When KSnSb in P6_3mc, hexagonal is calculated with HSE, the computed lowest direct bandgap is 0.78 eV, the mass density is 4.16 g/cc and the energy above the convex hull of competing phases is 27 meV per atom.
When the (10-12) surface of Au3Hg in P-3m1, trigonal is calculated with r²SCAN (remark: perhaps lowered by a distortion), the surface energy per unit area is 0.51 J m⁻².
When LaSbSe in P4/nmm, tetragonal is calculated with r2SCAN+rVV10, the bulk modulus B_0 is 69 GPa.
When Mg2ZnP2 in P3m1, trigonal is calculated with r²SCAN (remark: without LO-TO splitting), the highest phonon wavenumber at q = 0 (without LO–TO splitting) is 364 cm⁻¹.
We ran r2SCAN+rVV10 on K2PrSbS4 in P2_1, monoclinic and found that its mass density is 3.55 g/cc and its energy above the convex hull of competing phases is 31 meV per atom.
We ran r2SCAN+rVV10 with spin-orbit coupling on K11Bi5O12 in Cm (element: Bi) and found that its principal EFG component V_zz at Bi is -237.37 10²¹ V/m², its field-gradient asymmetry (V_xx − V_yy)/V_zz at the Bi nucleus is 0.00, its quadrupolar coupling constant C_Q of ²⁰⁹Bi is 2422.1 MHz and its ν_NQR of the highest-frequency ²⁰⁹Bi line is 403.7 MHz.
When GaAlI4 in P212121 is calculated with r²SCAN, the ΔE_f is -0.65 eV atom⁻¹.
When ordered Ga0.2Al0.8N in R3m, rhombohedral (temperature: 300, grain: 20) is calculated with r²SCAN, the lattice thermal conductivity κ_L in the c direction at room temperature from the phonon BTE with the r2SCAN functional is 64.76 W/(m K).
We ran HSE on Ga4As4H4IBr3 in Pm, monoclinic and found that its computed SOC-corrected band gap is 1.44 eV.
When Nb3MoC4 in Pm-3m, cubic is calculated with r²SCAN, the magnetization M is 0.00 μB/atom.
When KLuW2O8 in C2/c, monoclinic is calculated with r²SCAN, the G is 37 GPa and the Young's modulus of elasticity is 99 GPa.
We ran HSE on MgTiN2 in Pnma, orthorhombic and found that its mean atomic volume is 11.3 Å^3/atom.
We ran r²SCAN on the (211) surface of ZnB2O4 in I-4, tetragonal and found that its surface energy per unit area is 1.20 J m⁻².
When Bi3Sb4 in R-3m, rhombohedral is calculated with r2SCAN+D4, the bulk modulus B_0 is 58 GPa.
When the (122) surface of (ClF2)(BF4) in Amm2, orthorhombic is calculated with r2SCAN+rVV10 (remark: perhaps lowered by a distortion), the surface energy per unit area is 0.16 J m⁻².
When ScGeAsO6 in P312, trigonal (temperature: 300) is calculated with r²SCAN, the LTC in the direction of easiest heat flow at room temperature from the phonon Boltzmann equation at the r2SCAN level is 19.15 W/(m K), the isotropic average of the lattice thermal conductivity tensor at room temperature without isotopic disorder (phonon Boltzmann equation, r2SCAN meta-GGA) is 17.23 W/(m K), the four-phonon scattering fraction for heat-carrying modes at room temperature from the Boltzmann transport equation with r2SCAN is 2.7 %, the Λ_50 at room temperature (phonon BTE, r2SCAN) is 50.7 nm, the lattice contribution to the thermal conductivity along a at room temperature (Boltzmann transport, r2SCAN functional) is 19.15 W/(m K) and the phonon thermal conductivity along b at room temperature from r²SCAN Boltzmann transport calculations is 19.15 W/(m K).